With DFT (r2SCAN), we obtain for LaYScZn (P4mm) an electrons per atom (filled shells, Sc 3d) of 1.9, a band centre from the Fermi level (filled shells, Sc 3d) of -1.05 eV, an electrons per atom (filled shells, Zn 3d) of 9.9 and a band centre from the Fermi level (filled shells, Zn 3d) of -7.14 eV.